CH3CH2OH on Cl-precovered Mo(110) (8.0 Cl/nm²), A = 1.12 nm² / rev-vdW-DF2 / d(O_ads–Mo_surf), shortest: 2.20 angstrom / maximum C–H bond distance in the adsorbate: 1.10 angstrom / C–C bond length in the adsorbate: 1.51 angstrom / length of the C–O bond in the adsorbed state: 1.46 angstrom / length of the O–H bond in the adsorbed state: 1.00 angstrom